Simulation summary

Crystal & Space group & Case & Method & Remark & Result \\
\hline
α-aluminum(III) oxide & R-3c, #167 & Ca atom occupying an Al lattice site (Ca_{Al}), charge 0, spin 1/2, about C1 symmetry, nucleus: Al with 6 O at 1.84 to 2.00 Å, 1.87 Å from the atom with the most spin & PBEsol on HSE06 geometries & - & spin density integrated over the atom's Voronoi cell -0.001 electrons \\
zinc-blende GaAs & F-43m & Se on As's site next to a vacancy of Ga, charge -1, spin 1/2, about Cs symmetry, nucleus: Ga with 4 As at 2.46 to 2.50 Å, 2.47 Å from the atom with the most spin, mean of 2 alike & PBEsol on HSE06 geometries & probably depends on the cell's size & spin density integrated over the atom's Voronoi cell 0.028 electrons \\
4H-SiC & P63mc & interstitial Ru, 4H polytype, charge +1, spin 1/2, about Cs symmetry, nucleus: Si with 4 C at 1.84 to 1.88 Å, 4.01 Å from the atom with the most spin & r²SCAN on HSE06 geometries & - & spin density integrated over the atom's Voronoi cell 0.031 electrons \\
hafnon (hafnium(IV) silicate) & - & Co atom occupying a Hf lattice site (Co_{Hf}), charge +1, spin 3, about C1 symmetry, nucleus: Hf with 8 O at 2.07 to 2.28 Å, 3.87 Å from the atom with the most spin & PBEsol on HSE06 geometries & a lower, rearranged state exists; the ground state is unsure & spin density integrated over the atom's Voronoi cell -0.006 electrons \\
m-hafnium(IV) oxide & - & Si-Mg pair (Si_{Hf}–Mg_{Hf}), charge -1, spin 1/2, about C1 symmetry, nucleus: Si with 5 O at 1.67 to 1.84 Å, part of the defect, 1.72 Å from the atom with the most spin & HSE06 & this charge is never the stable one & spin density integrated over the atom's Voronoi cell -0.004 electrons; s contribution to the site's PAW-sphere spin magnetisation -0.003 electrons; integrated p spin density inside the atomic PAW sphere -0.004 electrons; integrated d spin density inside the atomic PAW sphere 0.001 electrons \\
C (carbon) & Fd-3m, #227 & N-Ge pair (N_{C}–Ge_{C}), charge 0, spin 1/2, about Cs symmetry, nucleus: C with 4 C at 1.53 to 1.55 Å, 2.35 Å from the atom with the most spin & r²SCAN on HSE06 geometries & - & spin density integrated over the atom's Voronoi cell 0.019 electrons \\
GaP (gallium monophosphide) & - & vacancy-N pair (Va_{P}–N_{P}), charge 0, spin 1/2, about C1 symmetry, nucleus: P with 4 Ga at 2.35 to 2.38 Å, 6.16 Å from the atom with the most spin & r²SCAN on HSE06 geometries & this charge is never the stable one & spin density integrated over the atom's Voronoi cell 0.027 electrons \\
ordered Hf0.5Zr0.5O2 & Pc, #7 & Y-F pair (Y_{Zr}–F_{O}), polar orthorhombic phase, Hf and Zr in alternate (001) planes, charge +1, spin 1/2, on the O site with 1 Hf and 2 Zr at a mean 2.11 Å, about C1 symmetry, nucleus: Hf with 7 O at 2.04 to 2.22 Å, 2.17 Å from the atom with the most spin & DD-PBE0 on HSE06 geometries & a lower, rearranged state exists & spin density integrated over the atom's Voronoi cell -0.017 electrons \\
wurtzite GaN & P63mc & Mn on Ga's site next to a vacancy of N, charge +3, spin 2, about Cs symmetry, nucleus: Ga with 4 N at 1.92 to 1.99 Å, 3.13 Å from the atom with the most spin, mean of 2 alike & PBEsol on HSE06 geometries & - & spin density integrated over the atom's Voronoi cell 0.004 electrons \\
monoclinic ZrO2 & P21/c & Ca on Zr's site next to Cl on O's site, charge -2, spin 1/2, on the O site with 3 Zr at a mean 2.09 Å, about C1 symmetry, nucleus: Zr with 7 O at 2.07 to 2.29 Å, 3.11 Å from the atom with the most spin & r²SCAN on HSE06 geometries & - & spin density integrated over the atom's Voronoi cell 0.186 electrons \\
Ge (germanium) & - & Fe on a lattice site (Fe_{Ge}), at the measured lattice, charge -2, spin 2, about D2d symmetry, nucleus: Ge with 4 Ge at 2.43 to 2.46 Å, 4.01 Å from the atom with the most spin, mean of 4 alike & DD-PBE0 on HSE06 geometries & - & spin density integrated over the atom's Voronoi cell 0.011 electrons \\
Si (elemental silicon) & - & Sb-Au pair (Sb_{Si}–Au_{Si}), charge -1, spin 1/2, about Cs symmetry, nucleus: Si with 4 Si at 2.36 to 2.37 Å, 3.8 Å from the atom with the most spin, mean of 2 alike & PBEsol on HSE06 geometries & - & spin density integrated over the atom's Voronoi cell 0.038 electrons \\
zinc blende Si0.5Ge0.5 & - & Pd atom occupying a Si lattice site (Pd_{Si}), an ordered alloy, charge -1, spin 1/2, about C1 symmetry, nucleus: Si with 4 Ge at 2.40 to 2.41 Å, 3.79 Å from the atom with the most spin & DD-PBE0 on HSE06 geometries & not the lowest state that a search found; the ground state is unsure; sensitive to the k-mesh & spin density integrated over the atom's Voronoi cell 0.046 electrons \\
cubic yttrium sesquioxide & Ia-3, #206 & O-Zr pair (O_{i}–Zr_{Y}), charge 0, spin 1/2, on the Y site with 6 O at a mean 2.28 Å, about C1 symmetry, nucleus: Y with 7 O at 2.24 to 2.48 Å, 2.3 Å from the atom with the most spin & PBEsol on HSE06 geometries & this charge is never the stable one & spin density integrated over the atom's Voronoi cell -0.003 electrons \\
A-lanthanum sesquioxide & - & Zr atom occupying a La lattice site (Zr_{La}), charge 0, spin 1/2, about Cs symmetry, nucleus: La with 7 O at 2.37 to 2.78 Å, 3.53 Å from the atom with the most spin, mean of 2 alike & DD-PBE0 on HSE06 geometries & this charge is never the stable one & spin density integrated over the atom's Voronoi cell 0.024 electrons \\
quartz (silicon(IV) oxide) & P3221, #154 & Sn-Mg pair (Sn_{Si}–Mg_{Si}), charge -1, spin 1/2, about C1 symmetry, nucleus: Si with 4 O at 1.60 to 1.62 Å, 4.62 Å from the atom with the most spin & DD-PBE0 on HSE06 geometries & HSE06, which gave the structure, may spread the hole too far & spin density integrated over the atom's Voronoi cell 0.000 electrons \\
tetragonal strontium titanium trioxide & I4/mcm, #140 & Ru atom occupying a Ti lattice site (Ru_{Ti}), charge +2, spin 1, about C1 symmetry, nucleus: Ti with 6 O at 1.88 to 2.01 Å, 3.93 Å from the atom with the most spin & PBEsol on HSE06 geometries & some of the distortion may be the host's own & spin density integrated over the atom's Voronoi cell 0.009 electrons \\
AlN (aluminium nitride) & - & Zr-Ge pair (Zr_{Al}–Ge_{Al}), charge -1, spin 1/2, about Cs symmetry, nucleus: Zr with 4 N at 2.01 to 2.28 Å and 1 Ge at 2.60 Å, part of the defect and with the most spin & DD-PBE0 on HSE06 geometries & - & spin density integrated over the atom's Voronoi cell 0.475 electrons \\
bixbyite diindium trioxide & Ia-3, #206 & Bi atom occupying an In lattice site (Bi_{In}), charge +1, spin 1/2, on the In site with 6 O at a mean 2.19 Å, about C2 symmetry, nucleus: O with 3 In at 2.17 to 2.26 Å and 1 Bi at 2.23 Å, 2.23 Å from the atom with the most spin, mean of 2 alike & r²SCAN on HSE06 geometries & - & spin density integrated over the atom's Voronoi cell 0.099 electrons \\
zircon (ZrSiO4) & - & P-P pair (P_{Si}–P_{Si}), charge +1, spin 1/2, about Cs symmetry, nucleus: Zr with 8 O at 2.18 to 2.37 Å, with the most spin & r²SCAN on HSE06 geometries & this charge is never the stable one & spin density integrated over the atom's Voronoi cell 0.628 electrons \\
rutile SnO2 & P42/mnm & Ga on Sn's site next to Ga on Sn's site, charge -1, spin 1/2, about Cs symmetry, nucleus: Sn with 6 O at 2.05 to 2.10 Å, 3.64 Å from the atom with the most spin & PBEsol on HSE06 geometries & - & spin density integrated over the atom's Voronoi cell -0.001 electrons \\